Ag₂HgNpO₆ in P1̄, No. 2; DFT (r2SCAN); silver electric field gradient (Vzz) 6.23 ×10²¹ V/m²; mercury electric field gradient (Vzz) -67.7 ×10²¹ V/m²; EFG asymmetry parameter η at the Hg site 0.12; magnitude of CQ(Hg) 633 MHz; Hg NQR frequency ν_NQR (highest line) 317 MHz
Pd₁₄PtCu in Amm2, No. 38; DFT (r2SCAN); platinum electric field gradient (Vzz) -2.55 ×10²¹ V/m²; EFG asymmetry parameter η at the Pt site 0.59
V₂RhPtH in P4/mmm, No. 123; DFT (r2SCAN); platinum electric field gradient (Vzz) -0.42 ×10²¹ V/m²; EFG asymmetry parameter η at the Pt site 0.00
Sr2CuAu6Si in R-3m; DFT (r2SCAN); gold electric field gradient (Vzz) -26.7 ×10²¹ V/m²; EFG asymmetry parameter η at the Au site 0.18; magnitude of CQ(Au) 353 MHz; Au NQR frequency ν_NQR (highest line) 177 MHz